DFT results

- EuGe2-type BaSi2 (11-20), 10.1 Å slab: DFT-PBEsol surface energy per unit area 0.6 J m⁻²
- NdSF (space group P4/nmm), (100) surface, 9.7 Å film: CHGNet 0.3.0 (machine-learned potential) surface energy per unit area 0.7 J m⁻²
- CaLaRh4In2 (11-20) (space group P-6m2, #187), 4.5 Å slab: DFT-r2SCAN surface energy per unit area 1.1 J m⁻²
- Ni6Zn8Ga (0001) (space group R-3, #148), 9.7 Å slab: r2SCAN+rVV10 surface energy per unit area 1.7 J m⁻²
- LaNi4Ge2 (101) (space group I4/mcm, #140), 13.1 Å slab: MACE-MPA-0 (machine-learned potential) surface energy per unit area 1.3 J m⁻²
- rock-salt AgCl (space group Fm-3m), (001) surface, 16.3 Å film: DFT-PBEsol surface energy per unit area 0.2 J m⁻²
- Tl3AsSe3 (space group R3m), (11-20) surface, 9.8 Å film: DFT-PBEsol surface energy per unit area 0.3 J m⁻²
- RbTlCdSe2 (space group C2/m), (010) surface, 4.4 Å film: DFT-HSE06 (remark: doubtful: it includes the strain energy of another functional's geometry) surface energy per unit area 0.2 J m⁻²
- ZrSnO4 (space group C2/c), (110) surface, 9.2 Å film: DFT-r2SCAN surface energy per unit area 1.4 J m⁻²
- Cu2ZrSSeTe (space group C2/m), (001) surface, 14.0 Å film: DFT-PBEsol surface energy per unit area 0.4 J m⁻²
- In3GaAs2Sb2 (100) (space group C2/m, #12), 20.1 Å slab: DFT-PBEsol surface energy per unit area 0.7 J m⁻²
- Y2OS2 (001) (space group P21/c, #14), 6.7 Å slab: HSE03 (remark: doubtful: it includes the strain energy of another functional's geometry) surface energy per unit area 0.8 J m⁻²
- Bi2SbTe (11-20) (space group R-3m, #166), 11.5 Å slab: DFT-HSE06 (remark: doubtful: it includes the strain energy of another functional's geometry) surface energy per unit area 0.2 J m⁻²
- α-WB (space group I41/amd), (100) surface, 6.2 Å film: DFT-r2SCAN surface energy per unit area 3.8 J m⁻²
- Ta2AlO6 (001) (space group P42/mnm, #136), 17.9 Å slab: r2SCAN+SOC (remark: doubtful: it includes the strain energy of another functional's geometry) surface energy per unit area 1.6 J m⁻²
- Ga3PAs2 (010) (space group Cc, #9), 17.8 Å slab: rSCAN (remark: doubtful: it includes the strain energy of another functional's geometry) surface energy per unit area 0.8 J m⁻²
- Rh2Zn4GeSi (11-20) (space group P-6m2, #187), 8.1 Å slab: optB88-vdW (remark: doubtful: it includes the strain energy of another functional's geometry) surface energy per unit area 1.1 J m⁻²
- BaPd2Ga (100) (space group Pmmn, #59), 8.7 Å slab: DFT-r2SCAN surface energy per unit area 0.9 J m⁻²
- orthorhombic CaGeO3 perovskite (100), 8.0 Å slab: MACE-MPA-0 (machine-learned potential) surface energy per unit area 1.0 J m⁻²
- KSrSb (space group P63/mmc), (10-10) surface, 10.0 Å film: r2SCAN+D3(BJ)-ATM+SOC (remark: doubtful: it includes the strain energy of another functional's geometry) surface energy per unit area 1.0 J m⁻²
- HfCoSi (space group Pnma), (001) surface, 3.5 Å film: SevenNet-0 (machine-learned potential) surface energy per unit area 2.4 J m⁻²
- BaNi3P2 (100) (space group C2/m, #12), 6.6 Å slab: DFT-r2SCAN surface energy per unit area 1.0 J m⁻²
- Hf2Mn3Ga (space group P63/mmc), (10-10) surface, 12.7 Å film: SevenNet-l3i5 (machine-learned potential) surface energy per unit area 2.1 J m⁻²
- La5Ga2 (space group C2/c), (001) surface, 13.0 Å film: DFT-HSE06 (remark: doubtful: it includes the strain energy of another functional's geometry) surface energy per unit area 0.9 J m⁻²